Task: estimate the rev-vdW-DF2 result for adsorbed SiCl3I on Si-terminated Mo5Si3(110).
Answer: minimum adsorbate–surface I–Mo distance 2.83 Å, d_max(Cl-Si) within the adsorbate 2.05 Å and intra-adsorbate Si–I bond length 2.62 Å